Computed values

With PBEsol ΔSCF on r2SCAN+rVV10 geometries, we obtain for a C atom (in C4H8O; bonded to H, C and O, and to O of the surface) of reacted butanal (turned into C4H9O2 (with OH from the slab, on Ti)) on TiN(111) with a complete O monolayer at the would-be N positions and 1/3 ML of H bound to O (coverage 1.08 × 10¹⁴ cm⁻²) (remark: not checked against measurements; an idealized termination; other products may be lower) a core-level C 1s binding-energy shift (relative to C bonded to H, O and C in gaseous butanal, after adding the adsorbate-free surface's work function) of -2.57 eV.